Computed values

## Sr4Al2O6(O2) (No. 1)
DFT-r2SCAN results
density ρ: 4.09 g cm⁻³
ΔE vs. competing phases: 106 meV/atom
E_coh: 5.52 eV atom⁻¹

## Mg3ReH7 (No. 194)
DFT-r2SCAN results
density ρ: 4.16 g cm⁻³
ΔE vs. competing phases: -78 meV/atom
E_coh: 2.95 eV atom⁻¹

## TiSn9O20 (Cmmm)
DFT-r2SCAN results
density ρ: 6.66 g cm⁻³
ΔE vs. competing phases: 10 meV/atom
E_coh: 4.99 eV atom⁻¹

## BaBe13 (Fm-3c)
DFT-r2SCAN results
density ρ: 2.81 g cm⁻³
ΔE vs. competing phases: 36 meV/atom
E_coh: 3.64 eV atom⁻¹
electronic density of states at the Fermi level N(EF): 0.11 per eV per atom